DFT results

compound  functional  length of the reacting Cr–Cl bond in the first reactant [Å]  Cr–Cl Mayer bond order in the first reactant (reacting bond)  atomic charge of Cr in the first reactant from Hirshfeld population analysis [e]  bond distance d(Al–I) (reactant 2, reacting bond) [Å]  Al–I Mayer bond order in the second reactant (reacting bond)  aluminum partial charge in reactant 2 (Hirshfeld scheme) [e]
vapor-phase ligand metathesis of CrO2Cl2 with AlI3 giving CrO2ClI and AlClI2  ωB97X-D3(BJ)  2.11  1.05  0.70  2.43  1.29  0.35